Simulation summary

Within r²SCAN, CsKMgS2 [P-4m2] is found to have a mean electron mass of 0.44 m_e. Within GGA-PBEsol, Sc₂O₂Se [I4/mmm] is found to have a volume of 14.5 Å³/atom.